First-principles data

With HSE06 on r2SCAN geometries, we obtain for a Zn atom (bonded to 5 O; 3.97 Å from the defect) at an O vacancy (charge 0; the missing O was bonded to 1 In and 2 Ga; nearest metals Ga at 1.6 Å, In at 1.9 Å, Ga at 2.4 Å, Zn at 2.8 Å and In at 3.6 Å) in amorphous In-Ga-Zn-O (In:Ga:Zn = 1:2:1) (remark: such values missed their lab check; a learned potential made the glass) a C_Q(⁶⁷Zn) of 12.0 MHz.

With r2SCAN+rVV10, we obtain for the reaction Si-O + H2 → Si-H + H-O of one molecule with one Si-O bond in amorphous La2Si2O7 (at one 1.61 Å bond picked as typical, with the attacked Si bonded to 4 O, and the leaving O to 1 Si and 2 La at angles of 100° and 143° to the bond) (remark: not checked against measurements; a learned potential made the glass; the search is unsure in glasses with a metal) an encounter complex energy relative to the infinitely separated molecule and glass of 0.71 eV.

With LAK on r2SCAN geometries, we obtain for an O atom (neighbours Ga at 1.83 Å (which has 4 O), Zn at 1.97 Å (3 O), In at 2.13 Å (4 O); 2.75 Å from the defect) at an O vacancy (charge 0; the missing O was bonded to 2 In and 1 Zn; nearest metals In at 1.7 Å, In at 1.9 Å, Zn at 2.0 Å, Zn at 2.9 Å and Ga at 3.6 Å) in amorphous In-Ga-Zn-O (In:Ga:Zn = 2:1:2) (remark: such values missed their lab check; a learned potential made the glass; the sign means little, as η is near 1) a ¹⁷O C_Q of -4.62 MHz and an asymmetry parameter η of the electric field gradient tensor of 0.90.

Calculations on one Ne atom in Y2Si2O7 with an amorphous structure (at one cell's lowest site, centred 2.56 Å from the nearest atom of the undisturbed glass, closest contact Ne to O 2.64 Å) with PBE0-D3(BJ) on r2SCAN+rVV10 geometries (remark: not checked against measurements; a learned potential made the glass) yield an energy of solution from the gas phase (negative if energetically favourable) of 0.11 eV.

With binary-encounter-Bethe (BEB) theory on G0W0 levels//ωB97X-D3(BJ), we obtain for gaseous GeHMe2Cl (name: chlorodimethylgermane) (remark: not checked against measurements) a Maxwellian-averaged ionization rate coefficient at an electron temperature of 2 eV of 2.6e-16 m³/s, a Maxwellian-averaged ionization rate coefficient at an electron temperature of 3 eV of 2.5e-15 m³/s, a Maxwellian-averaged ionization rate coefficient at an electron temperature of 5 eV of 1.8e-14 m³/s and a Maxwellian-averaged ionization rate coefficient at an electron temperature of 10 eV of 9.7e-14 m³/s.

With HSE06+D3(BJ), we obtain for an O vacancy near the a-Al2O3/monolayer-MoS2 interface (1.5 Å into the amorphous Al2O3 from interface 1, at a site bonded to 3 Al) (remark: one site in one model; one charge is only metastable; includes a wider rearrangement of the stack; not converged with the cell's size; a lower structure may be missing; this method missed its lab check) a thermodynamic charge transition level ε(+2/0) relative to the valence band maximum of monolayer MoS2 of 2.86 eV, an ε(+2/0) below the CBM of monolayer MoS2 of -0.74 eV, a (+2/0) charge transition level above the VBM of amorphous Al2O3 of 3.47 eV and a conduction band minimum of amorphous Al2O3 minus the (+2/0) charge transition level of 1.97 eV.

Calculations on the recoil ejection of Hf from the surface of fluorinated m-HfO2(001) (7.6 bridging F nm⁻²) (kick 25° from the outward normal at a random open azimuth to the Hf atom, which has 4 Hf-O and 2 Hf-F bonds to the surface and lies 1.13 Å below the highest atom, 1.06 nm² cell at 0 K) with r2SCAN molecular dynamics (remark: not checked against measurements; may be off, as the trajectory didn't conserve energy well) yield an estimated final outward KE of escaped Hf2F2O3 following a recoil of 30.67 eV of 0.48 eV.

Calculations on the oxidative addition reaction Ru(PF3)4 + CH4 → RuH(CH3)(PF3)4 in the gas phase with ωB97X-D3(BJ) yield a q(Ru) (Hirshfeld, product) of 0.01 e.

Calculations on MoO2Br2 + CH3CH2OH → MoO2(CH3CH2O)Br + HBr (gas-phase protonolysis) with CCSD(T)//ωB97X-D3(BJ) (remark: the same calculation in ωB97M-V missed its lab check on transition metals' reaction enthalpies) yield an enthalpy of reaction at 298 K of 7.7 kJ mol⁻¹.

With r2SCAN+rVV10, we obtain for the reaction Si-C + CH3OH → Si-OCH3 + H-C of one molecule with one Si-C bond in Si42C10O64 model of amorphous silicon oxycarbide containing 9 at.% carbon and no hydrogen (at one 1.97 Å bond picked for a low product, with the attacked Si bonded to 3 O and 1 C, and the leaving C to 4 Si at angles of 100°, 110° and 111° to the bond, at the transition state) (remark: the glass is a bond-switching model; other bonds change too; the highest of 3 saddles; the H passes by way of another atom; a higher saddle may lie on the way) a Bader atomic charge Q of the attacked silicon centre of 3.12 e, a Bader charge on the leaving C atom of -2.66 e, a Bader charge of the oxygen from the molecule of -1.33 e and a Bader charge q(H) of the transferred atom of 0.66 e.

With optB86b-vdW, we obtain for an antiparallel bilayer of GaSe-type InS in AbbA AccA stacking (sites lettered from the bottom, anions in capitals) (remark: not checked against measurements) a relative stacking energy (reference: AbbA BaaB) of 86.36 meV per unit cell and a d_int (distance between the layers' facing atomic planes) of 3.661 Å.

Calculations on loss of a C atom from CH3C(C)O* to the Pt(111) surface, leaving CH3CO* + C* with r2SCAN+rVV10//rev-vdW-DF2 (remark: not checked against measurements) yield a reaction energy E_rxn, non-interacting separate adsorbates of -0.24 eV.

Calculations on an O atom (neighbours Ga at 1.85 Å (which has 4 O), Zn at 1.99 Å (4 O), In at 2.07 Å (4 O); 2.1 Å from the defect) at an O vacancy (charge +2; the missing O was bonded to 2 In and 1 Zn; nearest metals In at 2.5 Å, In at 2.5 Å, Zn at 2.6 Å, Ga at 2.7 Å and Ga at 3.4 Å) in amorphous In-Ga-Zn-O (In:Ga:Zn = 2:1:1) (1 eV broadening, energy scale calibrated to ZnO's measured peak) with r2SCAN with a full core hole (remark: such values missed their lab check; a learned potential made the glass) yield an O K-edge XANES onset energy at σ = 0.25 Mb of 531.91 eV, a centroid energy of the O K-edge absorption spectrum between 528 and 548 eV of 538.72 eV, an energy of the 1st of 3 peaks in the oxygen K-edge X-ray absorption spectrum of 533.8 eV, a position of the 2nd of 3 oxygen K-edge absorption peaks of 542.6 eV and an O K-edge XANES peak position (peak 3 of 3) of 545.8 eV.

With DFT (r2SCAN), we obtain for a Ga atom occupying a Si lattice site complexed with Na at an interstitial site in α-quartz SiO2 (P3221) (charge 0) an atoms-in-molecules (AIM) charge of one oxygen atom 1.4 Å from the defect's center of -1.52 e, an atoms-in-molecules (AIM) charge of one oxygen atom 1.5 Å from the defect's center of -1.52 e, an atoms-in-molecules (AIM) charge of one silicon atom 2.7 Å from the defect's center of 3.24 e, an atoms-in-molecules (AIM) charge of one oxygen atom 2.7 Å from the defect's center of -1.49 e, an atoms-in-molecules (AIM) charge of one silicon atom 2.8 Å from the defect's center of 3.25 e and an atoms-in-molecules (AIM) charge of one oxygen atom 2.9 Å from the defect's center of -1.48 e.

Calculations on a Si atom occupying a B lattice site in BN (F-43m) (charge 0, spin 1/2, about C3v symmetry, nucleus: Si with 4 N at 1.68 to 1.69 Å, part of the defect and with the most spin) with r2SCAN on HSE06 geometries (remark: this charge is never the stable one; the cell is far too small for this state) yield a local spin population from Voronoi analysis of 0.038 electrons.

With DFT (r2SCAN), we obtain for an O atom (of a hydroxyl; neighbours Zn at 1.99 Å (which has 4 O), Zn at 1.99 Å (4 O), Zn at 1.99 Å (4 O); H at 1.033 Å; 1.03 Å from the defect) at interstitial H (charge +1; as a hydroxyl; nearest metals Zn at 2.4 Å, Zn at 2.4 Å, Zn at 2.5 Å, Zn at 2.5 Å and In at 3.0 Å) in a-In-Zn-O (cation ratio In:Zn = 1:3) (remark: not checked against measurements; a learned potential made the glass; includes a lasting rearrangement of the glass; without the cell's charged background, about 0.2 eV higher per unit of positive charge; with the core hole its sign may differ) an initial-state ΔBE(O 1s) vs. the O mean in the defect-free film of 0.34 eV and an initial-state O 1s core-level binding energy shift relative to the same atom in the defect-free structure of 0.53 eV.